With DFT-r2SCAN, we obtain for trigonal Th2N3H [P3m1] a conduction-band effective mass of 0.69 mₑ.
With r2SCAN+U, we obtain for tetragonal CuCrTaO6 [P4_2nm] a conduction-band effective mass of 0.73 mₑ.
Calculations on hexagonal FrYPo2 [P6_3/mmc] with r2SCAN+rVV10 yield a conduction-band effective mass of 0.49 mₑ.
Calculations on triclinic C18H18N2O8 [P-1] with r2SCAN+rVV10 yield a conduction-band effective mass of 2.00 mₑ.
Calculations on monoclinic Sr3Sn2VO9 [C2/m] with r2SCAN+U yield a conduction-band effective mass of 4.90 mₑ.
With r2SCAN+rVV10, we obtain for tetragonal PmOI [P4/nmm] a conduction-band effective mass of 1.30 mₑ.
Calculations on Rb2InCrBr6 [Fm-3m] with r2SCAN+U+rVV10 yield a conduction-band effective mass of 1.40 mₑ.
With r2SCAN+rVV10, we obtain for orthorhombic CsLaCdS3 [Cmcm] a conduction-band effective mass of 0.38 mₑ.